Simulation summary

compound & space group & method & volume [Å³/atom] \\
\hline
Ru-Pt-Ni-Al compound Ru₄Pt₂NiAl₇ & C2/m & PET-OMat-S (machine-learned potential) & 13.5 \\